Simulation summary

Formula; Space group; Functional; Hole mass (harmonic mean over directions) [m_e]
cubic Al1 Pt1 Ta1; F-43m; WC; 0.195